Calculated properties

formula	symmetry	functional	elastic constant (C46) [GPa]
monoclinic HgPbSrO2Cl2	Cm, monoclinic	r2SCAN	-2.1